Simulation summary

Q: What does optB86b-vdW give for 4 layers of GaSe stacked AbbA BccB CbbC BaaB (anion sites in capitals) (stacking listed bottom to top, anions in uppercase) (remark: not checked against measurements; sensitive to the choice of valence shells)?
A: The interlayer distance between the facing atomic planes of layers 1 and 2 from the bottom is 3.207 Å, the interlayer distance between the facing atomic planes of layers 2 and 3 from the bottom is 3.242 Å and the interlayer distance between the facing atomic planes of layers 3 and 4 from the bottom is 3.206 Å.

Q: What does rev-vdW-DF2 give for 6-layer WS2 with stacking order AbA-CaC-AbA-BcB-CaC-AbA (stacking listed bottom to top, anions in uppercase) (remark: not checked against measurements)?
A: The interlayer distance between the facing atomic planes of layers 1 and 2 from the bottom is 3.052 Å, the interlayer distance between the facing atomic planes of layers 2 and 3 from the bottom is 3.051 Å, the interlayer distance between the facing atomic planes of layers 3 and 4 from the bottom is 3.050 Å, the interlayer distance between the facing atomic planes of layers 4 and 5 from the bottom is 3.050 Å and the interlayer distance between the facing atomic planes of layers 5 and 6 from the bottom is 3.051 Å.